DFT results

Formula	Symmetry	Case	Functional	Remark	Result
HfVS2Se2	Cm	neutral Hf interstitial, 36-atom cell	HSE06+D3(BJ)	-	net spin moment of the cell 10.44 μB; largest spin moment on one atom 1.775 μB
BeZnS2	I-42d, #122	Cu substituting for Zn (CuZn), 1 in 8	MS-B86bl	doubtful	net spin moment of the cell 0.997 μB